* LaPt3Al2 in P6/mmm, +4.5% shear strain between [0001] and [11-20]: vdW-DF-C09 average DOS within approximately ±0.2 eV of the Fermi level 0.335 states/eV per atom, energy relative to the unstrained structure 7.957 meV/atom, stress in shear 3.153 GPa